Computed values

At the PBEsol level, LiMg2Mn3O8 (R3m) (under 5 GPa pressure) shows a lattice constant a of 5.674 Å, a lattice constant c of 14.34 Å, a density of 4.341 g/cm³, a mean distance to the nearest neighbour of 1.906 Å, a shortest distance from Mn to its first shell of neighbours of 1.882 Å and a longest distance from Mn to its first shell of neighbours of 1.949 Å. According to PBEsol, CaGa2S4 (Cccm) (-1.5% uniaxial strain along [100]) has a lattice constant a of 5.880 Å, a lattice constant b of 10.02 Å, a lattice constant c of 10.07 Å, a density of 3.448 g/cm³, a mean distance to the nearest neighbour of 2.361 Å and a shortest distance from Ca to its first shell of neighbours of 2.950 Å.